Simulation summary

crystal  space group  case  method  E_vac − E_F [eV]
Sn4Te5 (0001)  P-3m1, trigonal  Te-terminated, with Sn beneath  r2SCAN+rVV10  5.04
AlPt4Si3 (001)  Pm, monoclinic  Al-terminated, with Pt beneath  r2SCAN meta-GGA  4.03
Ni3(O2)4  R-3  (11-20) surface, ending in O over NiO2  r2SCAN meta-GGA  5.25
InCa2N (010)  Cmcm, orthorhombic  Ca-terminated, with N beneath  r2SCAN meta-GGA  3.04